Calculations on CaRh4O8 [R-3m] with r2SCAN yield a reflectivity for light of wavelength 450 nm of 27 %, a reflectivity for light of wavelength 550 nm of 21 %, a reflectivity for light of wavelength 633 nm of 16 % and a reflectivity for light of wavelength 650 nm of 15 %.